Sc5Zr2WN8 (C2/m) by PBEsol => formation energy -1.86 eV/atom
SiTeO4 (P21/m) by r2SCAN => formation energy -1.98 eV/atom
CuPaO4 (I4/mcm) by r2SCAN => net magnetization 0.00 μB/atom
Cr<sub>3</sub>C<sub>6</sub>Te<sub>4</sub> (P-3m1) by r2SCAN => computed band gap E<sub>g</sub> 0.00 eV
BSe (P6<sub>3</sub>/mmc) by HSE06+D3 => computed band gap E<sub>g</sub> 2.13 eV
OsBe<sub>5</sub> (F-43m) by r2SCAN => formation energy -0.18 eV/atom
Co<sub>3</sub>Au<sub>2</sub>Al<sub>4</sub> (I4/mmm) by r2SCAN => formation energy -0.44 eV/atom
Zn<sub>3</sub>H<sub>2</sub>O<sub>2</sub> (P-4m2) by r2SCAN => formation energy -0.85 eV/atom